formula & space group & theory & result \\
\hline
Au₄Zn₂In & R-3m & r2SCAN & 5p-projected electron count per In site in the occupied bands 2.7; occupied In 5p band center relative to the Fermi level -3.92 eV \\
C₉H₅CrFO₃ & P2₁/c & r2SCAN+rVV10 & 3d-projected electron count per Cr site in the occupied bands 5.3; VBM-referenced center of mass of the occupied Cr 3d partial DOS -1.32 eV; 1s-projected electron count per H site in the occupied bands 0.7; VBM-referenced center of mass of the occupied H 1s partial DOS -6.83 eV; 2p-projected electron count per C site in the occupied bands 2.6; VBM-referenced center of mass of the occupied C 2p partial DOS -5.75 eV \\
Ag8Cr3O12I2 & P63/m & r2SCAN & 4d-projected electron count per Ag site in the occupied bands 9.8; VBM-referenced center of mass of the occupied Ag 4d partial DOS -2.31 eV; 3d-projected electron count per Cr site in the occupied bands 3.9; VBM-referenced center of mass of the occupied Cr 3d partial DOS -4.77 eV; 5p-projected electron count per I site in the occupied bands 5.3; VBM-referenced center of mass of the occupied I 5p partial DOS -2.51 eV \\
La₃Cu₂Sn₃ & Cmcm & r2SCAN & 5s-projected electron count per Sn site in the occupied bands 1.4; occupied Sn 5s band center relative to the Fermi level -7.37 eV; 5p-projected electron count per Sn site in the occupied bands 3.0; occupied Sn 5p band center relative to the Fermi level -2.13 eV \\
C30H48O & P1 & r2SCAN+rVV10 & 2p-projected electron count per C site in the occupied bands 3.0; VBM-referenced center of mass of the occupied C 2p partial DOS -4.27 eV; 1s-projected electron count per H site in the occupied bands 0.7; VBM-referenced center of mass of the occupied H 1s partial DOS -4.62 eV; 2p-projected electron count per O site in the occupied bands 4.6; VBM-referenced center of mass of the occupied O 2p partial DOS -3.45 eV \\
Y₃Pd₂Sn₃ & P-62m & r2SCAN & 4d-projected electron count per Y site in the occupied bands 2.1; occupied Y 4d band center relative to the Fermi level -2.52 eV; 4d-projected electron count per Pd site in the occupied bands 9.3; occupied Pd 4d band center relative to the Fermi level -3.58 eV; 5s-projected electron count per Sn site in the occupied bands 1.4; occupied Sn 5s band center relative to the Fermi level -7.53 eV \\
La4P3F & Cmmm & r2SCAN+rVV10 & 2p-projected electron count per F site in the occupied bands 5.6; occupied F 2p band center relative to the Fermi level -7.13 eV \\
RbTlSn₂Br₆ & C2/c & r2SCAN+rVV10 & 4p-projected electron count per Rb site in the occupied bands 6.0; VBM-referenced center of mass of the occupied Rb 4p partial DOS -9.89 eV; 6s-projected electron count per Tl site in the occupied bands 2.0; VBM-referenced center of mass of the occupied Tl 6s partial DOS -3.99 eV; 6p-projected electron count per Tl site in the occupied bands 0.8; 5s-projected electron count per Sn site in the occupied bands 1.8 \\
AuAsSe & Cm & r2SCAN+rVV10 & 5d-projected electron count per Au site in the occupied bands 9.4; occupied Au 5d band center relative to the Fermi level -5.08 eV; 4s-projected electron count per As site in the occupied bands 1.8; occupied As 4s band center relative to the Fermi level -10.94 eV; 4p-projected electron count per As site in the occupied bands 3.3; occupied As 4p band center relative to the Fermi level -3.84 eV \\
MoFe₂ & Fd-3m & r2SCAN & 4d-projected electron count per Mo site in the occupied bands 5.4; occupied Mo 4d band center relative to the Fermi level -2.36 eV; 3d-projected electron count per Fe site in the occupied bands 6.7; occupied Fe 3d band center relative to the Fermi level -2.77 eV \\
Ba2La4Sb3N2 & I4/mmm & r2SCAN+rVV10 & 5p-projected electron count per Ba site in the occupied bands 5.9; occupied Ba 5p band center relative to the Fermi level -13.97 eV; 5d-projected electron count per La site in the occupied bands 1.8; occupied La 5d band center relative to the Fermi level -2.51 eV; 4f-projected electron count per La site in the occupied bands 0.2; occupied La 4f band center relative to the Fermi level -1.96 eV \\
La2ZrTiIr2 & Ibam & r2SCAN & 5d-projected electron count per La site in the occupied bands 2.3; occupied La 5d band center relative to the Fermi level -1.77 eV; 4f-projected electron count per La site in the occupied bands 0.2; occupied La 4f band center relative to the Fermi level -1.81 eV; 4d-projected electron count per Zr site in the occupied bands 3.0; occupied Zr 4d band center relative to the Fermi level -2.33 eV \\
Zr₂Ru₄Ga₃ & C2/m & r2SCAN & 4p-projected electron count per Ga site in the occupied bands 2.2; occupied Ga 4p band center relative to the Fermi level -3.67 eV \\
Y₆Ge₂AsS₃ & C2/m & r2SCAN & 4d-projected electron count per Y site in the occupied bands 2.0; 4s-projected electron count per Ge site in the occupied bands 1.3; occupied Ge 4s band center relative to the Fermi level -8.22 eV; 4p-projected electron count per Ge site in the occupied bands 3.2; occupied Ge 4p band center relative to the Fermi level -1.73 eV; 4s-projected electron count per As site in the occupied bands 1.5 \\
Sc₄Ru₂CuAl & R-3m & r2SCAN & 3d-projected electron count per Sc site in the occupied bands 1.9; occupied Sc 3d band center relative to the Fermi level -2.01 eV; 4d-projected electron count per Ru site in the occupied bands 7.5; occupied Ru 4d band center relative to the Fermi level -2.09 eV; 3d-projected electron count per Cu site in the occupied bands 9.7; occupied Cu 3d band center relative to the Fermi level -3.45 eV \\
NaAg₂PO₄ & I-42m & r2SCAN & 4d-projected electron count per Ag site in the occupied bands 9.9; VBM-referenced center of mass of the occupied Ag 4d partial DOS -2.78 eV; 3p-projected electron count per P site in the occupied bands 1.1; VBM-referenced center of mass of the occupied P 3p partial DOS -6.70 eV; 2p-projected electron count per O site in the occupied bands 5.1; VBM-referenced center of mass of the occupied O 2p partial DOS -4.53 eV \\
gadolinium thiophosphate (GdPS₄) & I4₁/acd & r2SCAN & 5d-projected electron count per Gd site in the occupied bands 1.7; 4f-projected electron count per Gd site in the occupied bands 7.1; VBM-referenced center of mass of the occupied Gd 4f partial DOS -4.56 eV; 3p-projected electron count per P site in the occupied bands 2.8; 3p-projected electron count per S site in the occupied bands 4.6; VBM-referenced center of mass of the occupied S 3p partial DOS -2.22 eV \\
EuReO₄ & Cmcm & r2SCAN & 2p-projected electron count per O site in the occupied bands 4.8; occupied O 2p band center relative to the Fermi level -4.96 eV \\
RbSrSiO₃(OH) & P2₁ & r2SCAN & 4p-projected electron count per Rb site in the occupied bands 5.9; VBM-referenced center of mass of the occupied Rb 4p partial DOS -8.90 eV; 1s-projected electron count per H site in the occupied bands 0.4; VBM-referenced center of mass of the occupied H 1s partial DOS -6.67 eV; 3p-projected electron count per Si site in the occupied bands 0.9; VBM-referenced center of mass of the occupied Si 3p partial DOS -3.41 eV \\
Sc₂GaAl₂ & P4/mbm & r2SCAN & 3p-projected electron count per Al site in the occupied bands 2.4; occupied Al 3p band center relative to the Fermi level -2.93 eV \\
CuGaZrSe3 & Cmcm & r2SCAN & 3d-projected electron count per Cu site in the occupied bands 9.7; VBM-referenced center of mass of the occupied Cu 3d partial DOS -2.63 eV; 4s-projected electron count per Ga site in the occupied bands 1.9; VBM-referenced center of mass of the occupied Ga 4s partial DOS -4.23 eV; 4p-projected electron count per Ga site in the occupied bands 1.0; 4d-projected electron count per Zr site in the occupied bands 2.8 \\
LiAcOTe & P4/nmm & r2SCAN & 5s-projected electron count per Te site in the occupied bands 1.7; VBM-referenced center of mass of the occupied Te 5s partial DOS -9.85 eV; 5p-projected electron count per Te site in the occupied bands 4.9; VBM-referenced center of mass of the occupied Te 5p partial DOS -1.37 eV \\
Cs4NaCd3F12 & Im-3m & r2SCAN & 5p-projected electron count per Cs site in the occupied bands 5.9; occupied Cs 5p band center relative to the Fermi level -4.83 eV; 4d-projected electron count per Cd site in the occupied bands 9.9; occupied Cd 4d band center relative to the Fermi level -5.40 eV; 2p-projected electron count per F site in the occupied bands 5.8; occupied F 2p band center relative to the Fermi level -1.54 eV \\
C₁₂H₁₁BrO₂ & P2₁ & r2SCAN+rVV10 & 2p-projected electron count per C site in the occupied bands 2.8; VBM-referenced center of mass of the occupied C 2p partial DOS -4.85 eV; 1s-projected electron count per H site in the occupied bands 0.7; VBM-referenced center of mass of the occupied H 1s partial DOS -5.35 eV; 2p-projected electron count per O site in the occupied bands 4.5; VBM-referenced center of mass of the occupied O 2p partial DOS -3.79 eV \\